Calculated properties

Task: estimate the LAK + Boltzmann transport with a constant mean free path result for TaSiAs (space group P4/nmm, No. 129) (r²SCAN geometry) (remark: not checked against measurements).
Answer: transverse ordinary magnetoresistance Δρ/ρ0 (three-axis mean, B × mean free path = 100 T·nm) 4.1 %, transverse ordinary magnetoresistance Δρ/ρ0 (three-axis mean, B × mean free path = 1000 T·nm) 100 %, longitudinal orbital magnetoresistance Δρ/ρ at Bℓ = 100 T nm, averaged over three axes 1.9 % and longitudinal orbital magnetoresistance Δρ/ρ at Bℓ = 1000 T nm, averaged over three axes 29 %

Q: What does LAK + Boltzmann transport with a constant mean free path give for MoP2 (space group Cmc2_1, No. 36) (crystal structure from r2SCAN, cell edges a, c, b in order of increasing length) (remark: not checked against measurements)?
A: The transverse ordinary magnetoresistance Δρ/ρ0 (three-axis mean, B × mean free path = 100 T·nm) is 0.47 %, the transverse ordinary magnetoresistance Δρ/ρ0 (three-axis mean, B × mean free path = 1000 T·nm) is 27 %, the longitudinal orbital magnetoresistance Δρ/ρ at Bℓ = 100 T nm, averaged over three axes is 0.069 % and the longitudinal orbital magnetoresistance Δρ/ρ at Bℓ = 1000 T nm, averaged over three axes is 3.7 %.

Task: estimate the LAK + Boltzmann transport with a constant mean free path result for Lu2Pd2Pb (space group P4/mbm, No. 127) (r²SCAN geometry) (remark: not checked against measurements).
Answer: transverse ordinary magnetoresistance Δρ/ρ0 (three-axis mean, B × mean free path = 100 T·nm) 1.5 %, transverse ordinary magnetoresistance Δρ/ρ0 (three-axis mean, B × mean free path = 1000 T·nm) 37 %, longitudinal orbital magnetoresistance Δρ/ρ at Bℓ = 100 T nm, averaged over three axes 0.64 % and longitudinal orbital magnetoresistance Δρ/ρ at Bℓ = 1000 T nm, averaged over three axes 9.3 %

Q: What does HSE06 + Boltzmann transport with a constant mean free path give for A15 V3Sb (r²SCAN geometry) (remark: not checked against measurements; this method found a gap on its coarse mesh, which may be false)?
A: The transverse ordinary magnetoresistance Δρ/ρ0 (three-axis mean, B × mean free path = 100 T·nm) is 8.7 %, the transverse ordinary magnetoresistance Δρ/ρ0 (three-axis mean, B × mean free path = 1000 T·nm) is 160 %, the longitudinal orbital magnetoresistance Δρ/ρ at Bℓ = 100 T nm, averaged over three axes is 2.6 % and the longitudinal orbital magnetoresistance Δρ/ρ at Bℓ = 1000 T nm, averaged over three axes is 22 %.

Task: estimate the LAK + Boltzmann transport with a constant mean free path result for Ni3P (space group I-4) (r2SCAN structure) (remark: not checked against measurements).
Answer: transverse ordinary magnetoresistance Δρ/ρ0 (three-axis mean, B × mean free path = 100 T·nm) 2.3 %, transverse ordinary magnetoresistance Δρ/ρ0 (three-axis mean, B × mean free path = 1000 T·nm) 62 %, longitudinal orbital magnetoresistance Δρ/ρ at Bℓ = 100 T nm, averaged over three axes 0.98 % and longitudinal orbital magnetoresistance Δρ/ρ at Bℓ = 1000 T nm, averaged over three axes 24 %

Task: estimate the r2SCAN + Boltzmann transport with a constant mean free path result for L12 TiPt3 (space group Pm-3m) (r2SCAN structure) (remark: not checked against measurements).
Answer: transverse ordinary magnetoresistance Δρ/ρ0 (three-axis mean, B × mean free path = 100 T·nm) 2.5 %, transverse ordinary magnetoresistance Δρ/ρ0 (three-axis mean, B × mean free path = 1000 T·nm) 73 %, longitudinal orbital magnetoresistance Δρ/ρ at Bℓ = 100 T nm, averaged over three axes 0.36 % and longitudinal orbital magnetoresistance Δρ/ρ at Bℓ = 1000 T nm, averaged over three axes 5.9 %

Q: What does LAK + Boltzmann transport with a constant mean free path give for La3ZrSb5 (space group P6_3/mcm, No. 193) (r²SCAN geometry) (remark: not checked against measurements; without dispersion, so weakly bound layers or chains may lie too far apart)?
A: The transverse ordinary magnetoresistance Δρ/ρ0 (three-axis mean, B × mean free path = 100 T·nm) is 3.9 %, the transverse ordinary magnetoresistance Δρ/ρ0 (three-axis mean, B × mean free path = 1000 T·nm) is 61 %, the longitudinal orbital magnetoresistance Δρ/ρ at Bℓ = 100 T nm, averaged over three axes is 2.6 % and the longitudinal orbital magnetoresistance Δρ/ρ at Bℓ = 1000 T nm, averaged over three axes is 32 %.

Task: estimate the HSE06 + Boltzmann transport with a constant mean free path result for hcp Sr (space group P63/mmc) (r2SCAN structure) (remark: not checked against measurements).
Answer: transverse ordinary magnetoresistance Δρ/ρ0 (three-axis mean, B × mean free path = 100 T·nm) 3.8 %, transverse ordinary magnetoresistance Δρ/ρ0 (three-axis mean, B × mean free path = 1000 T·nm) 88 %, longitudinal orbital magnetoresistance Δρ/ρ at Bℓ = 100 T nm, averaged over three axes 1.4 % and longitudinal orbital magnetoresistance Δρ/ρ at Bℓ = 1000 T nm, averaged over three axes 32 %

Q: What does LAK + Boltzmann transport with a constant mean free path give for CdPd3O4 (space group Pm-3n, No. 223) (r²SCAN geometry) (remark: not checked against measurements; it has a gap, or nearly one, in some functional, so may be no metal)?
A: The transverse ordinary magnetoresistance Δρ/ρ0 (three-axis mean, B × mean free path = 100 T·nm) is 4.5 %, the transverse ordinary magnetoresistance Δρ/ρ0 (three-axis mean, B × mean free path = 1000 T·nm) is 140 %, the longitudinal orbital magnetoresistance Δρ/ρ at Bℓ = 100 T nm, averaged over three axes is 1.3 % and the longitudinal orbital magnetoresistance Δρ/ρ at Bℓ = 1000 T nm, averaged over three axes is 16 %.

Task: estimate the LAK + Boltzmann transport with a constant mean free path result for Ir3Sn7 (space group Im-3m) (r2SCAN structure) (remark: not checked against measurements; its Fermi surface is small, so slight doping could change this greatly).
Answer: transverse ordinary magnetoresistance Δρ/ρ0 (three-axis mean, B × mean free path = 100 T·nm) 6.3 %, transverse ordinary magnetoresistance Δρ/ρ0 (three-axis mean, B × mean free path = 1000 T·nm) 360 %, longitudinal orbital magnetoresistance Δρ/ρ at Bℓ = 100 T nm, averaged over three axes 0.50 % and longitudinal orbital magnetoresistance Δρ/ρ at Bℓ = 1000 T nm, averaged over three axes 3.2 %

Task: estimate the LAK + Boltzmann transport with a constant mean free path result for Nb3Au2 (space group I4/mmm, No. 139) (r²SCAN geometry) (remark: not checked against measurements).
Answer: transverse ordinary magnetoresistance Δρ/ρ0 (three-axis mean, B × mean free path = 100 T·nm) 1.9 %, transverse ordinary magnetoresistance Δρ/ρ0 (three-axis mean, B × mean free path = 1000 T·nm) 47 %, longitudinal orbital magnetoresistance Δρ/ρ at Bℓ = 100 T nm, averaged over three axes 1.0 % and longitudinal orbital magnetoresistance Δρ/ρ at Bℓ = 1000 T nm, averaged over three axes 24 %

Task: estimate the r2SCAN + Boltzmann transport with a constant mean free path result for NbRh3 (space group Pm-3m, No. 221) (r²SCAN geometry) (remark: not checked against measurements).
Answer: transverse ordinary magnetoresistance Δρ/ρ0 (three-axis mean, B × mean free path = 100 T·nm) 0.31 %, transverse ordinary magnetoresistance Δρ/ρ0 (three-axis mean, B × mean free path = 1000 T·nm) 20 %, longitudinal orbital magnetoresistance Δρ/ρ at Bℓ = 100 T nm, averaged over three axes 0.057 % and longitudinal orbital magnetoresistance Δρ/ρ at Bℓ = 1000 T nm, averaged over three axes 1.2 %

Q: What does HSE06 + Boltzmann transport with a constant mean free path give for D024 ZrPd3 (space group P63/mmc) (r2SCAN structure) (remark: not checked against measurements)?
A: The transverse ordinary magnetoresistance Δρ/ρ0 (three-axis mean, B × mean free path = 100 T·nm) is 0.77 %, the transverse ordinary magnetoresistance Δρ/ρ0 (three-axis mean, B × mean free path = 1000 T·nm) is 32 %, the longitudinal orbital magnetoresistance Δρ/ρ at Bℓ = 100 T nm, averaged over three axes is 0.16 % and the longitudinal orbital magnetoresistance Δρ/ρ at Bℓ = 1000 T nm, averaged over three axes is 4.7 %.

Q: What does PBEsol + Boltzmann transport with a constant mean free path give for Sr2Pt2In (space group C2/c, No. 15) (structure optimized with r2SCAN, axes chosen so that a > c > b) (remark: not checked against measurements)?
A: The transverse ordinary magnetoresistance Δρ/ρ0 (three-axis mean, B × mean free path = 100 T·nm) is 2.9 %, the transverse ordinary magnetoresistance Δρ/ρ0 (three-axis mean, B × mean free path = 1000 T·nm) is 63 %, the longitudinal orbital magnetoresistance Δρ/ρ at Bℓ = 100 T nm, averaged over three axes is 1.4 % and the longitudinal orbital magnetoresistance Δρ/ρ at Bℓ = 1000 T nm, averaged over three axes is 31 %.

Q: What does r2SCAN with spin–orbit coupling + Boltzmann transport with a constant mean free path give for Ca2Pd3Ge (space group R-3m, No. 166) (r²SCAN geometry) (remark: not checked against measurements)?
A: The transverse ordinary magnetoresistance Δρ/ρ0 (three-axis mean, B × mean free path = 100 T·nm) is 2.2 %, the transverse ordinary magnetoresistance Δρ/ρ0 (three-axis mean, B × mean free path = 1000 T·nm) is 62 %, the longitudinal orbital magnetoresistance Δρ/ρ at Bℓ = 100 T nm, averaged over three axes is 1.1 % and the longitudinal orbital magnetoresistance Δρ/ρ at Bℓ = 1000 T nm, averaged over three axes is 27 %.

Q: What does LAK + Boltzmann transport with a constant mean free path give for Y3Pd2Si3 (space group Cmcm, No. 63) (r2SCAN-relaxed structure, a < b < c) (remark: not checked against measurements)?
A: The transverse ordinary magnetoresistance Δρ/ρ0 (three-axis mean, B × mean free path = 100 T·nm) is 1.5 %, the transverse ordinary magnetoresistance Δρ/ρ0 (three-axis mean, B × mean free path = 1000 T·nm) is 34 %, the longitudinal orbital magnetoresistance Δρ/ρ at Bℓ = 100 T nm, averaged over three axes is 0.62 % and the longitudinal orbital magnetoresistance Δρ/ρ at Bℓ = 1000 T nm, averaged over three axes is 11 %.

Task: estimate the LAK + Boltzmann transport with a constant mean free path result for NaAlSi (space group P4/nmm, No. 129) (r²SCAN geometry) (remark: not checked against measurements).
Answer: transverse ordinary magnetoresistance Δρ/ρ0 (three-axis mean, B × mean free path = 100 T·nm) 7.3 %, transverse ordinary magnetoresistance Δρ/ρ0 (three-axis mean, B × mean free path = 1000 T·nm) 170 %, longitudinal orbital magnetoresistance Δρ/ρ at Bℓ = 100 T nm, averaged over three axes 2.2 % and longitudinal orbital magnetoresistance Δρ/ρ at Bℓ = 1000 T nm, averaged over three axes 15 %

Q: What does r2SCAN with spin–orbit coupling + Boltzmann transport with a constant mean free path give for cubic perovskite SrNbO3 (space group Pm-3m, No. 221) (r²SCAN geometry) (remark: not checked against measurements)?
A: The transverse ordinary magnetoresistance Δρ/ρ0 (three-axis mean, B × mean free path = 100 T·nm) is 0.31 %, the transverse ordinary magnetoresistance Δρ/ρ0 (three-axis mean, B × mean free path = 1000 T·nm) is 12 %, the longitudinal orbital magnetoresistance Δρ/ρ at Bℓ = 100 T nm, averaged over three axes is 0.074 % and the longitudinal orbital magnetoresistance Δρ/ρ at Bℓ = 1000 T nm, averaged over three axes is 1.6 %.

Q: What does r2SCAN + Boltzmann transport with a constant mean free path give for D023-ZrGa3 (space group I4/mmm, No. 139) (r²SCAN geometry) (remark: not checked against measurements)?
A: The transverse ordinary magnetoresistance Δρ/ρ0 (three-axis mean, B × mean free path = 100 T·nm) is 1.3 %, the transverse ordinary magnetoresistance Δρ/ρ0 (three-axis mean, B × mean free path = 1000 T·nm) is 40 %, the longitudinal orbital magnetoresistance Δρ/ρ at Bℓ = 100 T nm, averaged over three axes is 0.81 % and the longitudinal orbital magnetoresistance Δρ/ρ at Bℓ = 1000 T nm, averaged over three axes is 22 %.

Task: estimate the PBEsol + Boltzmann transport with a constant mean free path result for CaRu2Ge2 (space group I4/mmm, No. 139) (r²SCAN geometry) (remark: not checked against measurements).
Answer: transverse ordinary magnetoresistance Δρ/ρ0 (three-axis mean, B × mean free path = 100 T·nm) 1.4 %, transverse ordinary magnetoresistance Δρ/ρ0 (three-axis mean, B × mean free path = 1000 T·nm) 51 %, longitudinal orbital magnetoresistance Δρ/ρ at Bℓ = 100 T nm, averaged over three axes 0.59 % and longitudinal orbital magnetoresistance Δρ/ρ at Bℓ = 1000 T nm, averaged over three axes 9.5 %

Q: What does HSE06 + Boltzmann transport with a constant mean free path give for Y2Zn17 (space group R-3m) (r2SCAN structure) (remark: not checked against measurements)?
A: The transverse ordinary magnetoresistance Δρ/ρ0 (three-axis mean, B × mean free path = 100 T·nm) is 4.4 %, the transverse ordinary magnetoresistance Δρ/ρ0 (three-axis mean, B × mean free path = 1000 T·nm) is 96 %, the longitudinal orbital magnetoresistance Δρ/ρ at Bℓ = 100 T nm, averaged over three axes is 2.4 % and the longitudinal orbital magnetoresistance Δρ/ρ at Bℓ = 1000 T nm, averaged over three axes is 31 %.

Task: estimate the HSE06 + Boltzmann transport with a constant mean free path result for Ta2N (space group P-3m1) (r2SCAN structure) (remark: not checked against measurements).
Answer: transverse ordinary magnetoresistance Δρ/ρ0 (three-axis mean, B × mean free path = 100 T·nm) 1.4 %, transverse ordinary magnetoresistance Δρ/ρ0 (three-axis mean, B × mean free path = 1000 T·nm) 31 %, longitudinal orbital magnetoresistance Δρ/ρ at Bℓ = 100 T nm, averaged over three axes 0.64 % and longitudinal orbital magnetoresistance Δρ/ρ at Bℓ = 1000 T nm, averaged over three axes 14 %

Task: estimate the PBEsol + Boltzmann transport with a constant mean free path result for LaNi4Si (space group Cmmm, No. 65) (relaxed using the r2SCAN functional, c the shortest axis and b the longest) (remark: not checked against measurements).
Answer: transverse ordinary magnetoresistance Δρ/ρ0 (three-axis mean, B × mean free path = 100 T·nm) 1.6 %, transverse ordinary magnetoresistance Δρ/ρ0 (three-axis mean, B × mean free path = 1000 T·nm) 42 %, longitudinal orbital magnetoresistance Δρ/ρ at Bℓ = 100 T nm, averaged over three axes 1.0 % and longitudinal orbital magnetoresistance Δρ/ρ at Bℓ = 1000 T nm, averaged over three axes 25 %

Q: What does LAK + Boltzmann transport with a constant mean free path give for Ni3AuSi6 (space group R-3m, No. 166) (r²SCAN geometry) (remark: not checked against measurements)?
A: The transverse ordinary magnetoresistance Δρ/ρ0 (three-axis mean, B × mean free path = 100 T·nm) is 1.2 %, the transverse ordinary magnetoresistance Δρ/ρ0 (three-axis mean, B × mean free path = 1000 T·nm) is 49 %, the longitudinal orbital magnetoresistance Δρ/ρ at Bℓ = 100 T nm, averaged over three axes is 1.1 % and the longitudinal orbital magnetoresistance Δρ/ρ at Bℓ = 1000 T nm, averaged over three axes is 33 %.

Q: What does LAK + Boltzmann transport with a constant mean free path give for ThCr2Si2-type SrPd2Sb2 (r²SCAN geometry) (remark: not checked against measurements)?
A: The transverse ordinary magnetoresistance Δρ/ρ0 (three-axis mean, B × mean free path = 100 T·nm) is 0.71 %, the transverse ordinary magnetoresistance Δρ/ρ0 (three-axis mean, B × mean free path = 1000 T·nm) is 23 %, the longitudinal orbital magnetoresistance Δρ/ρ at Bℓ = 100 T nm, averaged over three axes is 0.22 % and the longitudinal orbital magnetoresistance Δρ/ρ at Bℓ = 1000 T nm, averaged over three axes is 8.5 %.

Q: What does r2SCAN + Boltzmann transport with a constant mean free path give for Li2BaMg2Si2 (space group R-3m, No. 166) (r²SCAN geometry) (remark: not checked against measurements; its Fermi surface is small, so slight doping could change this greatly; it has a gap, or nearly one, in some functional, so may be no metal)?
A: The transverse ordinary magnetoresistance Δρ/ρ0 (three-axis mean, B × mean free path = 100 T·nm) is 4.8 %, the transverse ordinary magnetoresistance Δρ/ρ0 (three-axis mean, B × mean free path = 1000 T·nm) is 210 %, the longitudinal orbital magnetoresistance Δρ/ρ at Bℓ = 100 T nm, averaged over three axes is 1.7 % and the longitudinal orbital magnetoresistance Δρ/ρ at Bℓ = 1000 T nm, averaged over three axes is 29 %.

Q: What does HSE06 + Boltzmann transport with a constant mean free path give for LuB4 (space group P4/mbm, No. 127) (r²SCAN geometry) (remark: not checked against measurements)?
A: The transverse ordinary magnetoresistance Δρ/ρ0 (three-axis mean, B × mean free path = 100 T·nm) is 3.4 %, the transverse ordinary magnetoresistance Δρ/ρ0 (three-axis mean, B × mean free path = 1000 T·nm) is 99 %, the longitudinal orbital magnetoresistance Δρ/ρ at Bℓ = 100 T nm, averaged over three axes is 1.5 % and the longitudinal orbital magnetoresistance Δρ/ρ at Bℓ = 1000 T nm, averaged over three axes is 25 %.

Q: What does PBEsol + Boltzmann transport with a constant mean free path give for phi-AgIn2 (r²SCAN geometry) (remark: not checked against measurements)?
A: The transverse ordinary magnetoresistance Δρ/ρ0 (three-axis mean, B × mean free path = 100 T·nm) is 3.6 %, the transverse ordinary magnetoresistance Δρ/ρ0 (three-axis mean, B × mean free path = 1000 T·nm) is 77 %, the longitudinal orbital magnetoresistance Δρ/ρ at Bℓ = 100 T nm, averaged over three axes is 2.1 % and the longitudinal orbital magnetoresistance Δρ/ρ at Bℓ = 1000 T nm, averaged over three axes is 33 %.

Q: What does HSE06 + Boltzmann transport with a constant mean free path give for B2 LaZn (r²SCAN geometry) (remark: not checked against measurements; the lattice has imaginary phonons at 295 K in one or more functionals)?
A: The transverse ordinary magnetoresistance Δρ/ρ0 (three-axis mean, B × mean free path = 100 T·nm) is 0.50 %, the transverse ordinary magnetoresistance Δρ/ρ0 (three-axis mean, B × mean free path = 1000 T·nm) is 12 %, the longitudinal orbital magnetoresistance Δρ/ρ at Bℓ = 100 T nm, averaged over three axes is 0.18 % and the longitudinal orbital magnetoresistance Δρ/ρ at Bℓ = 1000 T nm, averaged over three axes is 3.1 %.

Task: estimate the r2SCAN + Boltzmann transport with a constant mean free path result for ScPtZn (space group Cmcm, No. 63) (crystal structure from r2SCAN, cell edges a, c, b in order of increasing length) (remark: not checked against measurements).
Answer: transverse ordinary magnetoresistance Δρ/ρ0 (three-axis mean, B × mean free path = 100 T·nm) 1.4 %, transverse ordinary magnetoresistance Δρ/ρ0 (three-axis mean, B × mean free path = 1000 T·nm) 35 %, longitudinal orbital magnetoresistance Δρ/ρ at Bℓ = 100 T nm, averaged over three axes 0.70 % and longitudinal orbital magnetoresistance Δρ/ρ at Bℓ = 1000 T nm, averaged over three axes 19 %

Q: What does HSE06 + Boltzmann transport with a constant mean free path give for Zr3Cu4Si4 (space group Immm, No. 71) (r2SCAN-relaxed structure, a < b < c) (remark: not checked against measurements)?
A: The transverse ordinary magnetoresistance Δρ/ρ0 (three-axis mean, B × mean free path = 100 T·nm) is 1.6 %, the transverse ordinary magnetoresistance Δρ/ρ0 (three-axis mean, B × mean free path = 1000 T·nm) is 46 %, the longitudinal orbital magnetoresistance Δρ/ρ at Bℓ = 100 T nm, averaged over three axes is 0.87 % and the longitudinal orbital magnetoresistance Δρ/ρ at Bℓ = 1000 T nm, averaged over three axes is 17 %.

Task: estimate the LAK + Boltzmann transport with a constant mean free path result for AuCu3-type YPd3 (r²SCAN geometry) (remark: not checked against measurements).
Answer: transverse ordinary magnetoresistance Δρ/ρ0 (three-axis mean, B × mean free path = 100 T·nm) 0.20 %, transverse ordinary magnetoresistance Δρ/ρ0 (three-axis mean, B × mean free path = 1000 T·nm) 14 %, longitudinal orbital magnetoresistance Δρ/ρ at Bℓ = 100 T nm, averaged over three axes 0.18 % and longitudinal orbital magnetoresistance Δρ/ρ at Bℓ = 1000 T nm, averaged over three axes 10 %